Simulation summary

r2SCAN meta-GGA predicts that SnTiS2 (space group P6_3/mmc) has a formation enthalpy of -1.09 eV atom⁻¹. r2SCAN+rVV10 predicts that Fr2HBr (space group R-3m) has a formation enthalpy of -1.07 eV atom⁻¹.